First-principles data

formula, symmetry, system, theory, remark, result, lab value
KLi2As, Pmmn, -, PBEsol, -, formation energy per atom -0.58 eV atom⁻¹, -
neptunium, Pnma, -, r²SCAN, -, calculated VBM–CBM gap 0.00 eV, "band gap = 0 eV (a metal, no gap)"
TaMoS3Se, P1, "W-on-Mo substitution (next to 3 S and 3 Se), 1 in 4", r2SCAN+rVV10, -, electronic DOS in a window of about ±0.4 eV centered on the Fermi energy 0.467 states/eV per atom, -
Ag3Sn, -, "(0001) slab, about 7 Å thick, with Bi for the outermost Sn", PBEsol, doubtful, electronic DOS in a window of about ±0.2 eV centered on the Fermi energy 0.325 states/eV per atom, -
MgLaYAg(110), P4mm, 7.9 Å film, vdW-DF-C09, doubtful: it includes the strain energy of another functional's geometry, surface formation energy 1.21 J/m^2, -
FePd3Au(001), C2/c, 9.0 Å film, PBEsol, -, surface formation energy 1.59 J/m^2, -
Fe2Al3Si, Fd-3m, "Ga-on-Si substitution, 1 in 4", r2SCAN+rVV10, -, electronic DOS in a window of about ±0.4 eV centered on the Fermi energy 0.544 states/eV per atom, -
ScPd2In7, I4/mmm, "(100) surface, 4.5 Å film", HSE06, -, calculated VBM–CBM gap 0.00 eV, -
Ca4La(11-20), R-3m, 5.7 Å film, r2SCAN+SOC, -, work function 2.84 eV, -
Hf2TaTiO8, C222, -, PBEsol+DMFT, -, largest persistent d-electron local moment in the paramagnet 0.935 μB; largest instantaneous d-electron local moment 1.326 μB, -
Cd2SeTe, P3m1, "neutral Cd-on-Te antisite, 36-atom cell", r²SCAN, -, mean radial displacement of the defect's first coordination shell (positive outward) -0.045 Å; maximum host-atom displacement Δr_max 0.367 Å, -
ditungsten nitride, P63/mmc, "neutral W vacancy, 24-atom cell", PBEsol, -, electronic DOS in a window of about ±0.4 eV centered on the Fermi energy 0.536 states/eV per atom, -